DFT results

* monoclinic HfO2(001) between Ti3AlC(001) electrodes, Ti atom (bonded to 1 H at 2.03 Å, 2 C at 2.10 to 2.11 Å and 2 Al at 2.80 to 2.96 Å; bonded to the added H; 4.1 Å into the electrode from the electrode's other outer plane) at interstitial H (4.1 Å into the electrode from the electrode's outer plane) in a stack: PBEsol ΔSCF on r2SCAN geometries (remark: atoms' shifts narrowly missed their lab check; one small model of the interface; the stack's own moments are left out) Ti 2p3/2 BE (vs. EF, calibrated to one measured line) 454.63 eV, Ti 2p core-level shift relative to the mean binding energy inside the defect-free electrode 0.04 eV, titanium 2p chemical shift excluding final-state screening, referred to the average photoemission line inside the electrode when the defect is not present 0.05 eV, screening term of ΔBE(Ti 2p) vs. avg. BE inside the electrode without the defect -0.01 eV
* amorphous Al2O3 between TiN(001) electrodes with 5.2 more O per nm², Ti atom (bonded to 5 N at 1.94 to 2.14 Å and 1 O at 2.17 Å; bonded to the added O; 2.2 Å into the electrode from the electrode's other outer plane) at O on N's site (4.3 Å into the electrode from the electrode's outer plane) in a stack: PBEsol ΔSCF on r2SCAN geometries (remark: atoms' shifts narrowly missed their lab check; one small model of the interface; the stack has a lower, rebuilt form) Ti 2p3/2 BE (vs. EF, calibrated to one measured line) 455.70 eV, Ti 2p core-level shift relative to the mean binding energy inside the defect-free electrode 0.21 eV, titanium 2p chemical shift excluding final-state screening, referred to the average photoemission line inside the electrode when the defect is not present 0.20 eV, screening term of ΔBE(Ti 2p) vs. avg. BE inside the electrode without the defect 0.01 eV
* bare C54-TiSi2(001), surface Ti atom (bonded to 8 Si, and to F of the adsorbate; 0.1 Å above the adsorbate-free surface's top heavy atom; one of 3 alike) beside reacted TaF5 (split into F4Ta (on Si and Ti) and F (on Ti)), coverage 0.64 per nm²: RPBE ΔSCF on r2SCAN+rVV10 geometries (remark: its lab check passed, but had no case like this; the thin slab distorts; the surface is metastable, as it has a lower form; its calibration, in a metal, may not carry over; other products may be lower) Ti 2p3/2 binding energy (referenced to the Fermi level, calibrated to one measured line) 454.14 eV
* TiO2(001) (anatase, hydroxylated, terminal OH at 4.7 nm⁻²), surface Ti atom (bonded to 6 O; 1.4 Å below the adsorbate-free surface's top heavy atom; one of 2 alike) beside intact adsorbed HfF4, surface coverage 0.78 nm⁻²: r2SCAN ΔSCF on r2SCAN+rVV10 geometries (remark: its lab check passed, but had no case like this; the real surface's full reconstruction is left out; its calibration, in a metal, may not carry over; less sure for a transition metal in a compound) binding energy Eb of the titanium 2p3/2 level with respect to the vacuum level of the surface without adsorbates (calibrated to one measured line) 463.42 eV
* TiN(001)/m-HfO2(010)/TiN(001) stack with 7.5 extra O atoms per nm², Ti atom (bonded to 5 N at 2.00 to 2.17 Å; 2.2 Å from the defect's centre; 4.5 Å into the electrode from the electrode's outer plane) at an N vacancy (4.4 Å into the electrode from the electrode's outer plane) in a stack: PBEsol ΔSCF on r2SCAN geometries (remark: atoms' shifts narrowly missed their lab check; one small model of the interface) Ti 2p3/2 BE (vs. EF, calibrated to one measured line) 455.44 eV, Ti 2p core-level shift relative to the mean binding energy inside the defect-free electrode -0.13 eV, titanium 2p chemical shift excluding final-state screening, referred to the average photoemission line inside the electrode when the defect is not present -0.19 eV, screening term of ΔBE(Ti 2p) vs. avg. BE inside the electrode without the defect 0.06 eV
* pristine titanium (0001) substrate, surface Ti atom (bonded to 9 Ti, and to 2 Cl and Mo of the adsorbate; level with the adsorbate-free surface's top heavy atom; one of 2 alike) beside the adsorbed product of the step MoCl5 → MoCl4* + Cl*, surface coverage 0.84 nm⁻²: r2SCAN ΔSCF on r2SCAN+rVV10 geometries (remark: its lab check passed, but had no case like this; the product may have lower forms) Ti 2p3/2 binding energy (referenced to the Fermi level, calibrated to one measured line) 453.61 eV, Ti 2p3/2 CLS relative to the substrate component -0.11 eV, Ti 2p3/2 core-level shift excluding final-state screening, relative to the same line of the substrate -0.05 eV, final-state (screening) contribution to the Ti 2p3/2 binding energy shift from the substrate line -0.06 eV
* α-cristobalite SiO2 (101) with a trimethylsiloxy grafting density of 2.4 nm⁻² and a surface OH density of 2.4 nm⁻², Ti atom (bonded to 4 Br, and to O of the surface) of intact adsorbed TiBr4, surface coverage 0.61 nm⁻²: PBEsol ΔSCF on r2SCAN+rVV10 geometries (remark: its lab check passed, but had no case like this; one of several forms of this termination; its calibration, in a metal, may not carry over; less sure, as electrons probably drifted into a level that the hole pulls down; less sure for a transition metal in a compound) binding energy Eb of the titanium 2p3/2 level with respect to the vacuum level of the surface without adsorbates (calibrated to one measured line) 462.20 eV
* pristine iridium (111) substrate, Ti atom (bonded to 4 O, and to Ir of the surface) of intact adsorbed Ti(OMe)4, surface coverage 0.98 nm⁻²: RPBE ΔSCF on r2SCAN+rVV10 geometries (remark: its lab check passed, but had no case like this; its calibration, in a metal, may not carry over; less sure for a transition metal in a compound) Ti 2p3/2 binding energy (referenced to the Fermi level, calibrated to one measured line) 455.40 eV
* 4H-SiC(0001) surface functionalized with one OH at each top-layer Si site, Ti atom (in C6H18N3Ti; bonded to 3 N, and to O of the surface) of the adsorbed product of the step O-H* + Ti(NMe2)4 → O-Ti(NMe2)3* + HNMe2, surface coverage 1.02 nm⁻²: PBEsol ΔSCF on r2SCAN+rVV10 geometries (remark: its lab check passed, but had no case like this; an idealized termination; its calibration, in a metal, may not carry over; the product may have lower forms; less sure for a transition metal in a compound) binding energy Eb of the titanium 2p3/2 level with respect to the vacuum level of the surface without adsorbates (calibrated to one measured line) 460.94 eV
* pristine rhodium (111) substrate, Ti atom (in Cl2Ti; bonded to 2 Cl, and to 4 Rh of the surface) of the adsorbed product of the step TiCl3* → TiCl2* + Cl* (earlier: TiCl4 dissociates at its bond to Cl), surface coverage 1.01 nm⁻²: r2SCAN ΔSCF on r2SCAN+rVV10 geometries (remark: its lab check passed, but had no case like this; its calibration, in a metal, may not carry over; the product may have lower forms; less sure for a transition metal in a compound) Ti 2p3/2 binding energy (referenced to the Fermi level, calibrated to one measured line) 454.54 eV
* bare TiN(100), surface Ti atom (bonded to 5 N, and to Cl of the adsorbate; 0.1 Å below the adsorbate-free surface's top heavy atom; one of 3 alike) beside intact adsorbed SiMeCl3, coverage 0.86 per nm²: RPBE ΔSCF on r2SCAN+rVV10 geometries (remark: its lab check passed, but had no case like this; its calibration, in a metal, may not carry over; at best metastable, as a reacted form is lower) Ti 2p3/2 binding energy (referenced to the Fermi level, calibrated to one measured line) 454.79 eV
* (2×1)-reconstructed Ge(100) surface with one Ge–OH and one Ge–H per dimer, all Ge–OH on the same side of the row, Ti atom (in C9H21O3Ti; bonded to 3 O, and to O of the surface) of the adsorbed product of the step O-H* + Ti(OiPr)4 → O-Ti(OiPr)3* + iPrOH, surface coverage 0.78 nm⁻²: HSE06 ΔSCF on r2SCAN+rVV10 geometries (remark: its lab check passed, but had no case like this; its calibration, in a metal, may not carry over; the product may have lower forms; less sure, as electrons probably drifted into a level that the hole pulls down; less sure for a transition metal in a compound) binding energy Eb of the titanium 2p3/2 level with respect to the vacuum level of the surface without adsorbates (calibrated to one measured line) 461.67 eV
* amorphous InGaZnO4 with a surface OH density of 6.9 nm⁻², Ti atom (in C4H13N2OTi; bonded to O and 2 N, and to 2 O of the surface) of the adsorbed product of the step O-Ti(NMe2)3* + H2O → O-Ti(NMe2)2(OH)* + HNMe2 (earlier: Ti(NMe2)4 binds at O-H and loses NMe2 as HNMe2), surface coverage 0.86 nm⁻²: HSE06 ΔSCF on r2SCAN+rVV10 geometries (remark: its lab check passed, but had no case like this; one small patch, and a learned potential made the glass; the surface is metastable, as it has a lower form; its calibration, in a metal, may not carry over; the product may have lower forms; less sure for a transition metal in a compound) binding energy Eb of the titanium 2p3/2 level with respect to the vacuum level of the surface without adsorbates (calibrated to one measured line) 461.60 eV
* a-HfO2/a-SiO2 between TiN(001) electrodes with 1.7 extra O atoms per nm², Ti atom (bonded to 6 N at 1.72 to 2.54 Å; bonded to the added N; 0.4 Å outside the electrode's outer plane against the amorphous SiO2) at N on O's site (2.1 Å into the amorphous SiO2 from the electrode's outer plane) in a stack: LAK ΔSCF on r2SCAN geometries (remark: atoms' shifts narrowly missed their lab check; one small model of the interface; the stack has a lower, rebuilt form) Ti 2p3/2 BE (vs. EF, calibrated to one measured line) 455.32 eV, Ti 2p core-level shift relative to the mean binding energy inside the defect-free electrode 0.32 eV
* sandwich of non-crystalline ZrO2 between TiN(001) slabs (oxygen content raised by 5.2 atoms per nm²), Ti atom (bonded to 6 N at 1.78 to 2.40 Å; bonded to the added N; in the electrode's outer plane) at N on O's site (2.0 Å into the amorphous ZrO2 from the electrode's outer plane) in a stack: PBEsol ΔSCF on r2SCAN geometries (remark: atoms' shifts narrowly missed their lab check; one small model of the interface) Ti 2p3/2 BE (vs. EF, calibrated to one measured line) 455.84 eV, Ti 2p core-level shift relative to the mean binding energy inside the defect-free electrode 0.31 eV, titanium 2p chemical shift excluding final-state screening, referred to the average photoemission line inside the electrode when the defect is not present -0.24 eV, screening term of ΔBE(Ti 2p) vs. avg. BE inside the electrode without the defect 0.55 eV
* bare Pt(111), Ti atom (in Cl2Ti; bonded to 2 Cl, and to 4 Pt of the surface) of the adsorbed product of the step TiCl3* → TiCl2* + Cl* (earlier: TiCl4 dissociates at its bond to Cl), coverage 0.94 per nm²: RPBE ΔSCF on r2SCAN+rVV10 geometries (remark: its lab check passed, but had no case like this; the program warned about the relaxation's electronic state; its calibration, in a metal, may not carry over; the product may have lower forms; less sure for a transition metal in a compound) Ti 2p3/2 binding energy (referenced to the Fermi level, calibrated to one measured line) 455.09 eV
* monoclinic ZrO2(-111) hydroxylated to 4.5 bridged OH groups/nm², Ti atom (in C6H18N3Ti; bonded to 3 N, and to 2 O of the surface) of the adsorbed product of the step O-H* + Ti(NMe2)4 → O-Ti(NMe2)3* + HNMe2, surface coverage 0.75 nm⁻²: PBEsol ΔSCF on r2SCAN+rVV10 geometries (remark: its lab check passed, but had no case like this; its calibration, in a metal, may not carry over; the product may have lower forms; less sure for a transition metal in a compound) binding energy Eb of the titanium 2p3/2 level with respect to the vacuum level of the surface without adsorbates (calibrated to one measured line) 460.55 eV